Si-substituted Pca2₁ Hf0.5Zr0.5O2, 6.25% of cation sites, coherently strained (111) film, 0% biaxial, disorder represented by one Hf15Zr15Si2O64 quasirandom cell, single ferroelectric domain, 1-axis long, 3-axis parallel to the fluorite-referenced polarization
functional: DFT (LDA)
remark: not checked against measurements
C11: 338 GPa
C22: 357 GPa
C33: 373 GPa
C23: 116 GPa
C13: 107 GPa
C12: 122 GPa

(Zn, Si)-codoped w-GaN with Zn on 25% and Si on 25% of cation sites, fully relaxed, single Ga24Zn12Si12N48 SQS, single domain
functional: DFT (r2SCAN)
remark: not checked against measurements
C11: 351 GPa
C12: 130 GPa
C13: 100 GPa
C33: 395 GPa
C44: 96 GPa

polar orthorhombic (Pca21) Hf0.5Zr0.5O2 with Sc on 12.5% of the cation sites and compensating vacancies on 3.12% of the O sites, coherently strained (111) film, +2% biaxial, disorder represented by one Hf14Zr14Sc4O62 quasirandom cell, single ferroelectric domain, 1-axis long, 3-axis parallel to the fluorite-referenced polarization
functional: r2SCAN+rVV10
remark: not checked against measurements; the polar phase is strongly distorted
C11: 266 GPa
C22: 374 GPa
C33: 377 GPa
C23: 114 GPa
C13: 67 GPa
C12: 101 GPa

noncentrosymmetric orthorhombic Pca2₁ polymorph of HfO2, film orientation (111), biaxial strain +1%, domain state: single, tensor axes: 1 = long axis, 3 = P direction from the fluorite reference
functional: DFT (LDA)
remark: not checked against measurements
C11: 406 GPa
C22: 412 GPa
C33: 400 GPa
C23: 134 GPa
C13: 123 GPa
C12: 157 GPa